compound  symmetry  system  functional  remark  result
Hg1 S2 Zn1  P3m1  under biaxial strain of -0.5% in the (10-10) plane  Stillinger-Weber (force field)  -  lowest zone-centre optic mode frequency (negative when imaginary) 77.15 1/cm
Ga1 In1 S2  P-6m2  -  r2SCAN+D3(BJ)  -  lowest zone-centre optic mode frequency (negative when imaginary) 19.86 1/cm
Hg1 Mg1 Te2  R3m  -  BLYP  -  lowest zone-centre optic mode frequency (negative when imaginary) 29.62 1/cm
Cl3 Cr1  -  2D form  DFT (PBE)  -  lowest zone-centre optic mode frequency (negative when imaginary) 106.7 1/cm
C1 O2 Ti2  I4/mmm  -  rVV10  -  lowest zone-centre optic mode frequency (negative when imaginary) -208.4 1/cm
Cd1 Hg4 S4 Te1  R3m  -  Stillinger-Weber (force field)  -  lowest zone-centre optic mode frequency (negative when imaginary) 29.02 1/cm
Ge3 Si1  C2/m  -  GFN1-xTB (tight binding)  -  lowest zone-centre optic mode frequency (negative when imaginary) 54.13 1/cm
As2 Ga1 In1  P3m1  -  PET-OMAD-S (machine-learned potential)  -  lowest zone-centre optic mode frequency (negative when imaginary) 44.95 1/cm
WC-type ZrS  -  -  MACE-MPA-0 (machine-learned potential)  -  lowest zone-centre optic mode frequency (negative when imaginary) 282.1 1/cm
Ge3 Sn1  P3m1  -  GFN1-xTB (tight binding)  -  lowest zone-centre optic mode frequency (negative when imaginary) 28.70 1/cm
wurtzite ZnS  -  -  PBE+D3  -  lowest zone-centre optic mode frequency (negative when imaginary) 70.21 1/cm
Ge1 Si1  P-3m1  uniaxial [0001] strain of -4.5%  DFT-LDA  -  lowest zone-centre optic mode frequency (negative when imaginary) 58.16 1/cm
Ge5 Si4 Sn1  I-4m2  -  DFT (PBEsol)  -  lowest zone-centre optic mode frequency (negative when imaginary) 49.22 1/cm
Al1 Ga1 Li2 O4  P-3m1  -  DFT (PBEsol)  -  lowest zone-centre optic mode frequency (negative when imaginary) -221.0 1/cm
ScFeTe3  Pm-3m  -  PET-OMat-S (machine-learned potential)  -  lowest zone-centre optic mode frequency (negative when imaginary) -166.7 1/cm
LiAuTe  P63/mmc  -  PBE+D3(BJ)  doubtful: it relaxed to a cell whose proportions differ from the given one's by over 8%  lowest zone-centre optic mode frequency (negative when imaginary) -82.37 1/cm
B8 Mo1 Nb1 Zr2  Pmmm  -  PET-OMat-S (machine-learned potential)  -  lowest zone-centre optic mode frequency (negative when imaginary) 128.8 1/cm
K1 Li1 Se1  P4/nmm  -  r2SCAN+D3(BJ)  -  lowest zone-centre optic mode frequency (negative when imaginary) 94.25 1/cm; orientationally averaged electronic relative permittivity ε_r,∞ 3.727; direction-averaged n(0) 1.931; signed birefringence (n_ε − n_ω) -0.042
CuInSe2  R3m  -  DFT (PBEsol)  -  lowest zone-centre optic mode frequency (negative when imaginary) 35.20 1/cm
Au1 Ga1 Li2  F-43m  -  MACE-MPA-0 (machine-learned potential)  -  lowest zone-centre optic mode frequency (negative when imaginary) 118.9 1/cm
Ni1 Pd2 Ru1 Si2  P3m1  -  PET-OMat-S (machine-learned potential)  -  lowest zone-centre optic mode frequency (negative when imaginary) 87.05 1/cm
Co2 Ni1 Pd1  Pmm2  -  PET-OMat-S (machine-learned potential)  -  lowest zone-centre optic mode frequency (negative when imaginary) 115.1 1/cm
Ga2 S1 Se1  R3m  -  PBEsol+D3(BJ)  -  lowest zone-centre optic mode frequency (negative when imaginary) 64.80 1/cm
Fe2Pt3Ni3  P-4m2  -  PET-OMat-S (machine-learned potential)  -  lowest zone-centre optic mode frequency (negative when imaginary) 87.10 1/cm